compound, space group, system, method, ionization potential [eV]
β-SeO2(100) surface, No. 26, "outermost layer a half-occupied layer of SeO, subsurface O, from the bulk band edges", HSE, 8.02
CdZnSeS, P3m1, "(10-12) surface, ending in half a plane of Cd over Se, from the bulk band edges", HSE, 6.28
K3H5P4O14(100) surface, No. 15, "outermost layer a half-occupied layer of H, subsurface O, from the bulk band edges", r²SCAN, 7.85
NiCr2Se4, C2/m, "(20-1) surface, ending in Se over Cr, from the bulk band edges", r²SCAN, 5.34